1. Ba3SbAs (Pnma): r²SCAN+rVV10 bulk modulus B0 28 GPa
2. Fe12Si2O23H2 (C2): r²SCAN+U+rVV10 bulk modulus B0 107 GPa
3. OsAlO4 (Cmmm): r2SCAN magnetic moment 0.00 μB/atom
4. CuLiNaOF2 (P-1): r2SCAN maximum on-site magnetic moment 0.62 μ_B, μ0M 0.00 T, energy advantage of parallel spin alignment over the best alternative arrangement -51 meV per magnetic atom
5. V4Sr3O12 (Im-3m): r2SCAN volume per atom 11.4 Å3/atom
6. Fe3B2O6 (Pnnm): r²SCAN+U largest altermagnetic splitting between spin-up and spin-down bands 0.04 eV, mean altermagnetic spin-splitting energy ⟨ΔE⟩ 0.010 eV, stabilization energy of the best altermagnetic state over the best non-altermagnetic state 0.3 meV per magnetic atom
7. CrPa2Si2 (Pbam): r2SCAN maximum on-site magnetic moment 2.64 μ_B, μ0M 0.00 T, magnitude of the spin polarisation P at the Fermi energy 0.00 %, energy advantage of parallel spin alignment over the best alternative arrangement -26 meV per magnetic atom
8. vanadium dioxide (Pmma): r²SCAN+U computed E_gap 0.50 eV [expt.: VO2 (monoclinic): band gap 0.6 eV (semiconducting phase, approximate value)]
9. indium(III) selenide (R3m): r2SCAN ε_elec from r2SCAN 7.23 [expt.: In2Se3 (phase not stated): electronic permittivity 9.53]
10. CoFe4B3 (103) surface (I4/mcm): PBEsol surface energy γ 3.15 J/m^2
11. Th2SbN (P4/nmm): r2SCAN magnetic moment 0.00 μB/atom
12. MnZnCaN2 (01-12) surface (P3m1): r2SCAN (remark: may be polar) surface energy γ 1.18 J/m^2
13. Ge3WN6 (Cm): r2SCAN magnetic moment 0.00 μB/atom
14. AlFeMnNb (F-43m), double counting: fixed, bands: r2scan, kelvin: 600: r²SCAN+DMFT at 600 K with a fixed double counting, paramagnetic energy gap from paramagnetic DMFT 0.0 eV, largest dynamically screened local magnetic moment along a single axis in the paramagnetic phase (DMFT) 0.89 μ_B, max. local √⟨m_z²⟩ (DMFT) 2.02 μ_B
15. Cd7GeTe8 (P3m1): HSE06+D3 computed band gap including spin-orbit coupling 0.84 eV, ρ 5.75 g cm⁻³, formation energy ΔEcp relative to the most competing phases 69 meV/atom
16. AgAlTe2 (I-42d): r²SCAN+rVV10 shear modulus μ 17 GPa, Young modulus 46 GPa